Relaxed structures from a DFT study of the reaction Ru(chd)(CO)3* + O* → Ru(chd)(CO)2* + CO2* on Ru(10-15) precovered with 5.9 O per nm²

They can include metastable forms and reference structures, such as a clean host or a free molecule. Learned potentials proposed many of the starting structures, and made any amorphous part.

A slab (O10Ru100), relaxed in rev-vdW-DF2 with the first 50 atoms held:
110
Lattice="14.2115 0 0 -6.4626 11.9131 0 0 0 25" pbc="T T F"
Ru 7.378 0.919 6
Ru 6.086 3.301 6
Ru 4.793 5.684 6
Ru 3.501 8.067 6
Ru 2.208 10.449 6
Ru 0.273 0.148 6.134
Ru -1.02 2.53 6.134
Ru -2.312 4.913 6.134
Ru -3.605 7.296 6.134
Ru -4.897 9.678 6.134
Ru 4.793 1.058 6.803
Ru 3.501 3.441 6.803
Ru 2.208 5.824 6.803
Ru 0.916 8.206 6.803
Ru -0.377 10.589 6.803
Ru 11.899 0.287 6.937
Ru 10.607 2.67 6.937
Ru 9.314 5.053 6.937
Ru 8.022 7.435 6.937
Ru 6.729 9.818 6.937
Ru 2.208 1.198 7.607
Ru 0.916 3.581 7.607
Ru -0.377 5.963 7.607
Ru -1.669 8.346 7.607
Ru -2.962 10.729 7.607
Ru 9.314 0.427 7.741
Ru 8.022 2.81 7.741
Ru 6.729 5.192 7.741
Ru 5.437 7.575 7.741
Ru 4.144 9.957 7.741
Ru -0.377 1.338 8.411
Ru -1.669 3.72 8.411
Ru -2.962 6.103 8.411
Ru -4.254 8.485 8.411
Ru -5.547 10.868 8.411
Ru 6.729 0.567 8.544
Ru 5.437 2.949 8.544
Ru 4.144 5.332 8.544
Ru 2.852 7.714 8.544
Ru 1.559 10.097 8.544
Ru 11.25 1.477 9.214
Ru 9.957 3.86 9.214
Ru 8.665 6.242 9.214
Ru 7.372 8.625 9.214
Ru 6.08 11.008 9.214
Ru 4.144 0.706 9.348
Ru 2.852 3.089 9.348
Ru 1.559 5.471 9.348
Ru 0.267 7.854 9.348
Ru -1.026 10.237 9.348
Ru 8.665 1.613 10.018
Ru 7.381 4.019 10.033
Ru 6.06 6.371 9.982
Ru 4.807 8.762 10.028
Ru 3.5 11.156 10.024
Ru 1.581 0.846 10.122
Ru 0.275 3.237 10.123
Ru -1.004 5.608 10.14
Ru -2.303 8.003 10.141
Ru -3.604 10.388 10.142
Ru 6.083 1.775 10.777
Ru 4.803 4.136 10.809
Ru 3.489 6.523 10.82
Ru 2.203 8.91 10.795
Ru 0.909 11.299 10.819
Ru 13.182 0.976 10.923
Ru 11.878 3.357 10.921
Ru 10.576 5.754 10.936
Ru 9.319 8.14 10.941
Ru 7.984 10.492 10.931
Ru 2.174 4.265 11.6
Ru 0.883 6.636 11.641
Ru -0.405 9.026 11.619
Ru -1.718 11.417 11.603
Ru 3.478 1.873 11.681
Ru 9.336 3.518 11.714
Ru 5.401 10.646 11.742
Ru 10.561 1.102 11.756
Ru 8.046 5.864 11.788
Ru 6.725 8.322 11.781
Ru 0.921 2.039 12.291
Ru -0.314 4.401 12.361
Ru -1.611 6.827 12.368
Ru -2.888 9.236 12.371
Ru -4.25 11.615 12.375
Ru 8.091 1.222 12.523
Ru 6.712 3.677 12.511
Ru 5.362 5.984 12.521
Ru 4.083 8.435 12.473
Ru 2.815 10.803 12.476
Ru 12.555 2.063 13.117
Ru 11.26 4.58 13.14
Ru 7.329 11.784 13.122
O 6.983 6.883 13.191
Ru 10.026 6.957 13.155
Ru 8.706 9.374 13.161
Ru 5.379 1.387 13.323
Ru 4.154 3.768 13.296
Ru 1.608 8.566 13.348
Ru 2.885 6.218 13.363
Ru 0.251 10.876 13.353
O 7.132 2.312 13.866
O -1.293 3.78 13.993
O -3.841 8.723 14.034
O -2.523 6.299 14.062
O -5.253 11.178 14.052
O 5.578 0.008 14.541
O 3.371 4.74 14.618
O 2.25 7.358 14.717
O 0.82 9.68 14.699
